First-principles data

| Compound | Space group | System | Functional | Remark | Result |
|---|---|---|---|---|---|
| wurtzite gallium nitride | P6_3mc | substitutional Ge on the N site (Ge_N), charge 0, spin 1/2, about C1 symmetry, nucleus: N with 4 Ga at 1.93 to 1.97 Å, 3.27 Å from the atom with the most spin | r2SCAN on HSE06 geometries | - | e²Qq/h (¹⁴N) 0.38 MHz; atomic spin population (Voronoi partitioning) 0.073 electrons |
| baddeleyite (zirconia) | - | interstitial Mo atom (Mo_i), with the pure elements as reservoirs | rev-vdW-DF2 with HSE06 band edges | a lower state may be missing; an unsure finite-size correction; not checked against measurements | defect formation energy at mid-gap 3.14 eV; most stable charge state with the Fermi level at midgap 3 e |